DFT results

formula; case; functional; remark; result
monoclinic HfO2(010) sandwiched between Mo(110) electrodes with 5.6 additional O atoms/nm²; "O atom (bonded to 2 Hf at 2.01 to 2.16 Å and 1 Mo at 2.14 Å; 2.1 Å into the monoclinic HfO2(010) from the electrode's outer plane) in a stack"; PBEsol ΔSCF on r2SCAN geometries; "atoms' shifts narrowly missed their lab check; one small model of the interface; the oxide's binding energies are probably too high"; O 1s core-level binding energy referenced to E_F and calibrated against one experimental peak 530.23 eV
Σ19 (116)[1-10] symmetric tilt grain boundary in CsCl-type NiAl; -; r2SCAN; not checked against measurements; "GBE 1.153 J/m²; interfacial excess volume per unit area 0.29 Å"
amorphous Al2O3 on an amorphous InGaZn4O7 substrate; "Al atom (bonded to 5 O at 1.79 to 2.07 Å; 2.0 Å from the defect's centre; 1.8 Å into the amorphous Al2O3 from the interface) at an O vacancy with added 2 H (charge +4; 0.1 Å into the amorphous InGaZn4O7 from the interface) in a stack"; HSE06; "one small model of the interface; includes a wider rearrangement of the stack; the passivant doesn't stay bonded at the defect"; ground-state Al partial charge from intrinsic atomic orbitals 1.30 e
gaseous Ru(EtCp)Me; name: (ethylcyclopentadienyl)(methyl)ruthenium; ωB97M-V//ωB97X-D3(BJ); -; energy of the relaxed cation relative to the cation at the neutral geometry -0.34 eV